Computed values

compound, symmetry, method, remark, magnetization M [Bohr magnetons per atom]
monoclinic Ag2Sr3As3, C2/c, r²SCAN, -, 0.0
rhombohedral HfCaGe2Se6, R3, HSE06+D3, -, 0.0
orthorhombic Al4BeMg3Si4C9, Cmcm, DFT-LDA, -, 0.0
β-Hg2MoO4, P21/c, r²SCAN+rVV10, -, 0.0
trigonal In2La3KTe3, P3m1, r²SCAN+rVV10, -, 0.0
orthorhombic NbTa16Al7O48, Fmmm, r²SCAN, -, 0.1
Ac5Ge3, P63/mcm, r²SCAN+rVV10, the magnetic order is undecided, 0.1
rhombohedral NiGeB2O6, R-3, r²SCAN+U, the magnetic order is undecided, 0.2
rhombohedral AlInAs2, R3m, r²SCAN+rVV10, -, 0.0
trigonal In3Au8Pd12Mn, P3m1, r²SCAN, the magnetic order is undecided, 0.2
KCuGeS3, P2221, r²SCAN, -, 0.0
tetragonal Cu2AgAsS4, I-4, HSE06+D3, -, 0.0
orthorhombic Be3MgTe2Se2, Pmn2_1, r²SCAN, -, 0.0
monoclinic SnSi9, P2/c, r²SCAN, -, 0.0
hexagonal InTa2C, P6_3/mmc, r²SCAN, -, 0.0
CaPbV2O8, C2/m, r²SCAN+U, -, 0.0
rhombohedral Pd4IrCo3, R-3m, r²SCAN, the magnetic order is undecided, 1.1
orthorhombic Pd2Se, Pnma, r²SCAN, -, 0.0
AgInHfS4, Imma, r²SCAN+rVV10, -, 0.0
triclinic Cs2As6Te, P1, r²SCAN+rVV10, -, 0.0
trigonal Mg7O6F2, P-3m1, r²SCAN, -, 0.0
monoclinic In16PbSe7S16, C2, HSEsol, -, 0.0
Cr9Si2O15(CH3)2(BO3), P-1, r²SCAN+U+rVV10, -, 0.0
CuMo2O7, P-1, r²SCAN+U, the magnetic order is undecided, 0.0
cubic Ga12PdY4, Im-3m, r²SCAN, -, 0.0
orthorhombic Ru2ScHo2Si3, Amm2, r²SCAN, 4f moments left out, 0.0
rhombohedral Li2GeI2Br2, R-3m, HSE06+D3, -, 0.0
monoclinic Bi3RbO5, Pc, GGA-PBEsol, -, 0.0
NiO2, Pnnm, r²SCAN, -, 0.0
rhombohedral Hf3MgC2N2, R-3m, r²SCAN, -, 0.0
Li2CdGeSe2S2, Pmn21, HSE06+D3, -, 0.0
Ru2TiSi, Fm-3m, r²SCANh, -, 0.0